orthorhombic Sr₄Pd₃Zn (Pmm2) / r2SCAN meta-GGA / shear elastic modulus 17.1 GPa / modulus of elasticity 44.3 GPa / lateral contraction ratio ν 0.30 / density 5.39 g/cm3 / hydrostatic bulk modulus 36.2 GPa / universal anisotropy index (5G_V/GR + KV/KR − 6) 0.24
orthorhombic Ca₄Au₃Sn (Pmm2) / r2SCAN meta-GGA / shear elastic modulus 20.9 GPa / modulus of elasticity 54.8 GPa / lateral contraction ratio ν 0.31 / density 6.88 g/cm3 / hydrostatic bulk modulus 47.7 GPa / universal anisotropy index (5G_V/GR + KV/KR − 6) 0.72